DFT results

We ran r²SCAN+rVV10 on Bi4S7Sn (P21/m, monoclinic) and found that its gap slope with pressure is -40.7 meV/GPa, its calculated gap slope with log volume is 1.22 eV, its calculated least direct gap slope with log volume is 1.15 eV and its hydrostatic bulk modulus is 29.9 GPa.

We ran r2SCAN meta-GGA on Al2Ge4Mo3 (C2, monoclinic) and found that its bulk modulus is 178 GPa.

When Al8Mn4U (I4/mmm, tetragonal) is calculated with r2SCAN meta-GGA, the mean Bader basin volume (U) is 22.2 Å³, the mean Bader basin volume (Mn) is 17.3 Å³ and the mean Bader basin volume (Al) is 13.9 Å³.

When AlAu2Pd (P4/mmm, tetragonal) is calculated with r2SCAN meta-GGA, the interband ε2 (3 eV) is 13 and the interband ε2 (5 eV) is 6.4.